DFT results

the gas-phase reaction BF3(AsH3) → BF3 + AsH3 was studied in PBE0-D3(BJ) (remark: this method missed its lab check; a ligand is only loosely held), where its bond dissociation enthalpy at 298 K equals 7.5 kJ/mol and its reaction entropy at 298 K and 1 bar equals 102 J/(mol K). the gas-phase reaction TiCpF3 → TiCpF2 + F was studied in ωB97M-V//PBE0-D3(BJ), where its bond dissociation enthalpy at 298 K equals 501.3 kJ/mol, its Gibbs energy of reaction at 298 K and 1 bar equals 451 kJ/mol, its Gibbs energy of reaction at 500 K and 1 bar equals 418 kJ/mol and its Gibbs energy of reaction at 700 K and 1 bar equals 384 kJ/mol. Within PBE0-D3(BJ), the gas-phase reaction Ru(tfac)3 → Ru(tfac)2 + tfac (tfac: trifluoroacetylacetonato) (remark: not checked against measurements) is found to have a bond dissociation enthalpy at 298 K of 315.8 kJ/mol and a reaction entropy at 298 K and 1 bar of 228 J/(mol K). the gas-phase reaction Ni(CO)3(PH3) → Ni(CO)3 + PH3 was studied in ωB97M(2)//PBE0-D3(BJ) (remark: this method missed its lab check), where its bond dissociation enthalpy at 298 K equals 135.7 kJ/mol. Within r2SCAN-D4//PBE0-D3(BJ), the gas-phase reaction Co(MeCp)(C4H6) → Co(C4H6) + MeCp (C4H6: butadiene) (remark: not checked against measurements; a ground state's spin is unsure) is found to have a bond dissociation enthalpy at 298 K of 408.1 kJ/mol. Within ωB97M-V//PBE0-D3(BJ), the gas-phase reaction In(hmds)3 → In(hmds)2 + hmds (hmds: bis(trimethylsilyl)amido) (remark: not checked against measurements) is found to have a bond dissociation enthalpy at 298 K of 357.4 kJ/mol, a Gibbs energy of reaction at 298 K and 1 bar of 276 kJ/mol, a Gibbs energy of reaction at 500 K and 1 bar of 220 kJ/mol and a Gibbs energy of reaction at 700 K and 1 bar of 165 kJ/mol. Within CCSD(T)//PBE0-D3(BJ), the gas-phase reaction YCp3(NH3) → YCp3 + NH3 (remark: not checked against measurements) is found to have a bond dissociation enthalpy at 298 K of 77.5 kJ/mol. the gas-phase reaction Sn(iBu)Cl3 → SnCl3 + iBu was studied in ωB97M(2)//PBE0-D3(BJ), where its bond dissociation enthalpy at 298 K equals 289.6 kJ/mol. Within ωB97M(2)//PBE0-D3(BJ), the gas-phase reaction GaMe2(NiPr2) → GaMe2 + NiPr2 (remark: not checked against measurements) is found to have a bond dissociation enthalpy at 298 K of 336.2 kJ/mol. the gas-phase reaction AlH2F → AlHF + H was studied in r2SCAN-D4//PBE0-D3(BJ) (remark: not checked against measurements), where its bond dissociation enthalpy at 298 K equals 336.4 kJ/mol. Within ωB97M-V//PBE0-D3(BJ), the gas-phase reaction V(tBu)Cl3 → VCl3 + tBu (remark: unsure, as CCSD(T) disagrees) is found to have a bond dissociation enthalpy at 298 K of 150.6 kJ/mol, a Gibbs energy of reaction at 298 K and 1 bar of 93 kJ/mol, a Gibbs energy of reaction at 500 K and 1 bar of 54 kJ/mol and a Gibbs energy of reaction at 700 K and 1 bar of 16 kJ/mol. the gas-phase reaction AlMe2(OMe) → AlMe(OMe) + Me was studied in CCSD(T)//PBE0-D3(BJ) (remark: not checked against measurements), where its bond dissociation enthalpy at 298 K equals 344.7 kJ/mol. Within CCSD(T)//PBE0-D3(BJ), the gas-phase reaction SnCl2(PMe3) → SnCl2 + PMe3 (remark: not checked against measurements) is found to have a bond dissociation enthalpy at 298 K of 101.0 kJ/mol. Within PBE0-D3(BJ), the gas-phase reaction Ta(NEtMe)5 → Ta(NEtMe)4 + NEtMe (remark: not checked against measurements) is found to have a bond dissociation enthalpy at 298 K of 260.8 kJ/mol and a reaction entropy at 298 K and 1 bar of 245 J/(mol K). Within PBE0-D3(BJ), the gas-phase reaction Mo(NtBu)2(NEtMe)2 → Mo(NtBu)2(NEtMe) + NEtMe (remark: not checked against measurements) is found to have a bond dissociation enthalpy at 298 K of 302.9 kJ/mol and a reaction entropy at 298 K and 1 bar of 214 J/(mol K). Within PBE0-D3(BJ), the gas-phase reaction WF3 → WF2 + F (remark: spin-orbit coupling is treated only roughly; a ground state's spin is unsure) is found to have a bond dissociation enthalpy at 298 K of 544.1 kJ/mol and a reaction entropy at 298 K and 1 bar of 111 J/(mol K).